Computed values

Calculations on a tin dopant on an aluminum site in sapphire (aluminum(III) oxide) (charge -1, atom: Al with 6 O at 1.90 to 1.93 Å, 3.0 Å from the defect) with PBEsol ΔSCF on r2SCAN geometries (remark: such values missed their lab check, which had only other elements) yield an Al 2p core-level binding energy shift from the defect-free crystal of -0.57 eV.

With HSE06 ΔSCF, we obtain for an Al atom (bonded to 4 O at 1.81 to 1.95 Å and 1 N at 1.95 Å; 1.0 Å into the amorphous Al2O3 from the interface at the N face (000-1) of Al0.25Ga0.75N) in a stack of Al2O3 on Al0.25Ga0.75N(0001) (remark: atoms' shifts narrowly missed their lab check; one small model of the interface; the glass has partly ordered; the frozen core made Al's shifts 12% off in test molecules; includes this model's interface dipole) an Al 2p BE shift (reference: mean peak position inside the Al$_{0.25}$Ga$_{0.75}$N) of 1.30 eV.

With HSE06 ΔSCF, we obtain for an Al atom (bonded to 4 O at 1.69 to 1.84 Å; 2.3 Å from the defect's centre; 1.8 Å into the amorphous Al2O3 from the interface at the Ga face (0001) of GaN) at an O vacancy (charge +2; 0.8 Å into the amorphous Al2O3 from the interface at the Ga face (0001) of GaN) in a stack of Al$_2$O$_3$ layer on the (0001) surface of GaN (remark: atoms' shifts narrowly missed their lab check; one small model of the interface; the glass has partly ordered; includes a wider rearrangement of the stack; the frozen core made Al's shifts 12% off in test molecules) an Al 2p core-level shift relative to the same atom in the defect-free structure of 0.88 eV.

With PBEsol ΔSCF on r2SCAN geometries, we obtain for P on Al's site in wurtzite AlN [P63mc] (charge 0, atom: Al with 5 N at 1.94 to 2.06 Å, 4.8 Å from the defect) (remark: such values missed their lab check, which had only other elements) an Al 2p core-level binding energy shift from the defect-free crystal of -0.40 eV.

With r2SCAN ΔSCF on HSE06 geometries, we obtain for an Al atom (bonded to 5 O at 1.72 to 2.00 Å; 0.9 Å into the amorphous SiO2 from the SiO2/Al2O3 interface nearest the channel's upper face) in a stack of Al$_2$O$_3$ on SiO$_2$/Si(001) (remark: atoms' shifts narrowly missed their lab check; one small model of the interface; a final state kept from drawing electrons into an empty level; the frozen core made Al's shifts 12% off in test molecules; includes this model's interface dipole) an Al 2p BE shift (reference: mean peak position inside the amorphous Al$_2$O$_3$ film) of 0.99 eV.

With r2SCAN ΔSCF, we obtain for a pair made of a substitutional aluminum atom and lithium in an interstitial position in diamond cubic elemental silicon (charge 0, atom: Al with 4 Si at 2.37 to 2.47 Å and 1 Li at 2.44 Å, part of the defect) (remark: such values missed their lab check, which had only other elements; one k-point can split like atoms by about 0.3 eV) an Al 2p binding energy minus that of aluminum substituting for silicon in charge state -1 of 0.56 eV, an initial-state contribution to the Al 2p core-level shift relative to substitutional Al on the Si site in charge state -1 of 0.56 eV and a final-state screening term in ΔE$_B$(Al 2p) relative to Al_Si(q = -1) of 0.00 eV.

Calculations on a pair made of an aluminum dopant on a silicon site and an oxygen dopant on a nitrogen site in β-trisilicon tetranitride (charge 0, on the N site with 3 Si at 1.73 Å, atom: Al with 3 N at 1.81 Å and 1 O at 1.89 Å, part of the defect) with r2SCAN ΔSCF (remark: such values missed their lab check, which had only other elements) yield an Al 2p binding energy minus that of aluminum substituting for silicon in charge state -1 of 1.35 eV, an initial-state contribution to the Al 2p core-level shift relative to substitutional Al on the Si site in charge state -1 of 1.28 eV and a final-state screening term in ΔE$_B$(Al 2p) relative to Al_Si(q = -1) of 0.07 eV.

Calculations on an aluminum-on-arsenic antisite in zincblende aluminium arsenide [F$\bar{4}$3m] (charge -2, atom: Al with 4 Al at 2.44 to 2.45 Å, part of the defect) with HSE06 ΔSCF on r2SCAN geometries (remark: such values missed their lab check, which had only other elements) yield an Al 2p core-level binding energy shift from the defect-free crystal of -4.15 eV.

Calculations on an Al atom (bonded to 1 H at 1.62 Å, 3 O at 1.77 to 2.10 Å and 1 Si at 2.43 Å; bonded to the added H; 2.1 Å into the amorphous Al2O3 from the interface) at an O vacancy with added H (charge -1; 1.2 Å into the amorphous Al2O3 from the interface) in a stack of a-Al$_2$O$_3$/a-SiO$_2$ stack with HSE06 ΔSCF (remark: atoms' shifts narrowly missed their lab check; one small model of the interface; atoms move off their sites; the frozen core made Al's shifts 12% off in test molecules) yield an E$_B$ − ⟨E$_B$⟩ for Al 2p (average taken inside the amorphous Al$_2$O$_3$ without the defect) of -1.73 eV.

Calculations on an Al atom (bonded to 6 O at 1.82 to 2.25 Å; 2.6 Å into the amorphous Al2O3 from the interface) in a stack of amorphous Al2O3 on ZnO(11-20) with HSE06 ΔSCF (remark: atoms' shifts narrowly missed their lab check; one small model of the interface; the frozen core made Al's shifts 12% off in test molecules) yield an Al 2p BE shift (reference: mean peak position inside the amorphous Al$_2$O$_3$ film) of -0.21 eV.

With HSE06 ΔSCF, we obtain for an Al atom (bonded to 3 O at 1.79 to 1.86 Å and 1 Al at 2.69 Å; 1.6 Å from the defect's centre; 5.4 Å into the amorphous Al2O3 from the interface) at an O vacancy (charge 0; 5.8 Å into the amorphous Al2O3 from the interface) in a stack of Al$_2$O$_3$/In$_{0.5}$Ga$_{0.5}$As(001) stack (cation-terminated substrate) (remark: atoms' shifts narrowly missed their lab check; one small model of the interface; the alloy is an ordered stand-in; the frozen core made Al's shifts 12% off in test molecules) an E$_B$ − ⟨E$_B$⟩ for Al 2p (average taken inside the amorphous Al$_2$O$_3$ without the defect) of -1.12 eV.

With PBEsol ΔSCF on HSE06+D3(BJ) geometries, we obtain for an Al atom (bonded to 4 O at 1.74 to 1.81 Å; 5.7 Å into the amorphous Al2O3 from the interface) in a stack of a-Al$_2$O$_3$ on SnO(001) (remark: atoms' shifts narrowly missed their lab check; one small model of the interface; the frozen core made Al's shifts 12% off in test molecules) an Al 2p BE shift (reference: mean peak position inside the amorphous Al$_2$O$_3$ film) of 0.00 eV, an initial-state component of the aluminum 2p chemical shift from the mean peak position inside the amorphous Al$_2$O$_3$ of -0.04 eV and a final-state part of the Al 2p CLS (vs. a-Al$_2$O$_3$ interior mean) of 0.04 eV.

With PBEsol ΔSCF on HSE06 geometries, we obtain for an Al atom (bonded to 4 O at 1.75 to 1.80 Å; 3.2 Å from the defect's centre; 0.4 Å into the amorphous Al2O3 from the interface) at interstitial H (charge +1; 2.2 Å into the amorphous InGaZnO4 from the interface) in a stack of a-Al$_2$O$_3$/a-InGaZnO$_4$ stack (remark: atoms' shifts narrowly missed their lab check; one small model of the interface; includes a wider rearrangement of the stack; the frozen core made Al's shifts 12% off in test molecules) an E$_B$ − ⟨E$_B$⟩ for Al 2p (average taken inside the amorphous Al$_2$O$_3$ without the defect) of 0.31 eV, an aluminum 2p chemical shift excluding final-state screening, referred to the average photoemission line inside the amorphous Al$_2$O$_3$ film without the defect of 0.42 eV and a core-hole screening part of the aluminum 2p XPS peak shift from the mean position inside the defect-free amorphous Al$_2$O$_3$ layer of -0.11 eV.

Calculations on an Al atom (bonded to 1 O at 1.88 Å, 1 N at 2.00 Å and 3 Ti at 2.81 to 2.98 Å; bonded to the added N; in the electrode's outer plane) at interstitial N (0.4 Å outside the electrode's outer plane) in a stack of monoclinic HfO2(001) between Ti3AlC(001) electrodes with r2SCAN ΔSCF (remark: atoms' shifts narrowly missed their lab check; one small model of the interface; the stack's own moments are left out; the frozen core made Al's shifts 12% off in test molecules) yield an Al 2p core-level shift relative to the same atom in the defect-free structure of 0.53 eV.

Calculations on an Al atom (bonded to 4 As at 2.48 Å; 6.6 Å into the In0.5Al0.5As from the interface) in a stack of coherent epitaxial film of In$_{0.5}$Al$_{0.5}$As on the (001) surface of In$_{0.5}$Ga$_{0.5}$As with r2SCAN ΔSCF on HSE06 geometries (remark: atoms' shifts narrowly missed their lab check; one small model of the interface; the alloy is an ordered stand-in; the frozen core made Al's shifts 12% off in test molecules) yield an Al 2p BE shift (reference: mean peak position inside the In$_{0.5}$Al$_{0.5}$As) of 0.00 eV.

With PBEsol ΔSCF on r2SCAN geometries, we obtain for Al on Ge's site next to P on Ge's site in diamond-cubic Ge [Fd-3m] (at the measured lattice, charge 0, atom: Al with 1 P at 2.41 Å and 3 Ge at 2.45 to 2.46 Å, part of the defect) (remark: such values missed their lab check, which had only other elements; one k-point can split like atoms by about 0.3 eV) an Al 2p binding energy minus that of aluminum substituting for germanium in charge state -1 of 0.61 eV.

With HSE06 ΔSCF, we obtain for an Al atom (bonded to 3 O at 1.79 to 1.86 Å and 1 Al at 2.63 Å; 1.6 Å from the defect's centre; 4.7 Å into the amorphous Al2O3 from the interface) at an O vacancy (charge 0; 5.4 Å into the amorphous Al2O3 from the interface) in a stack of amorphous Al$_2$O$_3$ on ($\bar{2}$01) β-Ga$_2$O$_3$ (remark: atoms' shifts narrowly missed their lab check; one small model of the interface; the glass has partly ordered; the frozen core made Al's shifts 12% off in test molecules) an E$_B$ − ⟨E$_B$⟩ for Al 2p (average taken inside the amorphous Al$_2$O$_3$ without the defect) of -1.16 eV.

With r2SCAN ΔSCF on HSE06 geometries, we obtain for an Al atom (bonded to 5 O at 1.80 to 1.93 Å; 0.8 Å into the amorphous Al2O3 from the interface) in a stack of o-Hf$_{0.5}$Zr$_{0.5}$O$_2$(100)/a-Al$_2$O$_3$ heterostructure (remark: atoms' shifts narrowly missed their lab check; one small model of the interface; the alloy is an ordered stand-in; the frozen core made Al's shifts 12% off in test molecules) an Al 2p BE shift (reference: mean peak position inside the amorphous Al$_2$O$_3$ film) of -0.05 eV.

With PBEsol ΔSCF on HSE06 geometries, we obtain for an Al atom (bonded to 5 O at 1.83 to 1.96 Å; 1.6 Å from the defect's centre; 0.1 Å into the amorphous HfO2 from the interface) at an O vacancy (charge +2; 1.7 Å into the amorphous HfO2 from the interface) in a stack of a-HfO$_2$/a-Al$_2$O$_3$ stack (remark: atoms' shifts narrowly missed their lab check; one small model of the interface; includes a wider rearrangement of the stack; the frozen core made Al's shifts 12% off in test molecules; the band offset between the layers probably has the wrong sign) an E$_B$ − ⟨E$_B$⟩ for Al 2p (average taken inside the amorphous Al$_2$O$_3$ without the defect) of 0.78 eV, an aluminum 2p chemical shift excluding final-state screening, referred to the average photoemission line inside the amorphous Al$_2$O$_3$ film without the defect of 1.03 eV and a core-hole screening part of the aluminum 2p XPS peak shift from the mean position inside the defect-free amorphous Al$_2$O$_3$ layer of -0.25 eV.

Calculations on an Al atom (bonded to 4 O at 1.67 to 1.83 Å; 1.6 Å into the amorphous Al2O3 from the interface) in a stack of Al2O3 on Si(001) with r2SCAN ΔSCF on HSE06 geometries (remark: atoms' shifts narrowly missed their lab check; one small model of the interface; the frozen core made Al's shifts 12% off in test molecules) yield an Al 2p BE shift (reference: mean peak position inside the amorphous Al$_2$O$_3$ film) of -0.88 eV.

Calculations on an Al atom (bonded to 4 As at 2.45 to 2.46 Å; 0.7 Å into the AlAs from the interface) in a stack of coherent epitaxial film of AlAs on the (001) surface of GaAs with r2SCAN ΔSCF on HSE06 geometries (remark: atoms' shifts narrowly missed their lab check; one small model of the interface; the frozen core made Al's shifts 12% off in test molecules) yield an Al 2p BE shift (reference: mean peak position inside the AlAs) of -0.10 eV.

Calculations on an Al atom (bonded to 3 O at 1.80 to 1.91 Å, 1 W at 2.65 Å and 1 Al at 2.81 Å; 2.4 Å into the amorphous Al2O3 from the electrode's outer plane) in a stack of amorphous Al2O3 between W(110) electrodes with r2SCAN ΔSCF (remark: atoms' shifts narrowly missed their lab check; one small model of the interface; the stack has a lower, rebuilt form; the shift's zero is unsure by a few tenths of an eV; the frozen core made Al's shifts 12% off in test molecules) yield a ΔBE(Al 2p) vs. the mean in amorphous Al$_2$O$_3$ at 3–5.5 Å from the metal of -1.91 eV.

Calculations on a pair made of an aluminum dopant on an indium site and a silicon dopant on an indium site in cubic diindium trioxide (charge +1, on the In site with 6 O at 2.18 Å and the In site with 6 O at 2.13 to 2.23 Å, atom: Al with 5 O at 1.84 to 1.96 Å, part of the defect) with PBEsol ΔSCF on r2SCAN geometries (remark: such values missed their lab check, which had only other elements) yield an Al 2p binding energy minus that of aluminum substituting for indium in charge state 0 of 0.15 eV.

Calculations on an Al atom (bonded to 4 O at 1.74 to 1.90 Å and 1 Ru at 3.08 Å; 2.4 Å into the amorphous Al2O3 from the electrode's outer plane) in a stack of amorphous Al2O3 between Ru(0001) electrodes with LAK ΔSCF on r2SCAN geometries (remark: atoms' shifts narrowly missed their lab check; one small model of the interface; the stack has a lower, rebuilt form; the shift's zero is unsure by a few tenths of an eV; the frozen core made Al's shifts 12% off in test molecules) yield a ΔBE(Al 2p) vs. the mean in amorphous Al$_2$O$_3$ at 3–5.5 Å from the metal of -0.81 eV.